{"compound": "GeSi2N4", "space_group": "P2_1/m, #11", "method": "GGA-PBE", "shortest distance between two atoms [Å]": 1.740}
{"compound": "Ca2N", "space_group": "R-3m", "system": "(11-20) surface, 7.2 Å film", "method": "GGA-PBE", "surface energy [J/m2]": 0.8}
{"compound": "RuIr5", "space_group": "C2/m", "method": "r²SCAN", "density of states within about 0.2 eV of the Fermi level [states/eV per atom]": 0.784}
{"compound": "lautite (CuAsS)", "system": "(001)-oriented surface, d_slab = 8.1 Å", "method": "GGA-PBEsol", "density of states within about 0.2 eV of the Fermi level [states/eV per atom]": 0.528}